Q: What does harmonic transition-state theory on r²SCAN+rVV10//rev-vdW-DF2 give for the reaction Rh(CH2CHCHCH2)(Cp)* → Rh(Cp)* + CH2CHCHCH2* on Rh(111) precovered with 7.6 CO per nm² (cell cross-section 1.57 nm^2) (remark: the same calculation in rev-vdW-DF2 missed its lab check on clean surfaces' barriers; a lower path may have been missed; DFT didn't follow the whole path; the slab's lower magnetic state isn't used; may be too fast, as any rise to the separated fragments isn't counted)?
A: The log10 of the reactive sticking coefficient at 300 °C, neglecting site blocking by the layer is 0.0.

Q: What does harmonic transition-state theory on r²SCAN+rVV10//rev-vdW-DF2 give for the reaction MoO2(acac)2* → MoO2(acac)* + acac* on Mo(110) precovered with 24.0 B per nm² (1.75 nm² cell, acac: acetylacetonate) (remark: the same calculation in rev-vdW-DF2 missed its lab check on clean surfaces' barriers; the search may have missed a lower arrangement of the layer; the saddle is mainly another motion than the bond's breaking; may be too fast, as any rise to the separated fragments isn't counted)?
A: The log10 of the reactive sticking coefficient at 300 °C is 0.0.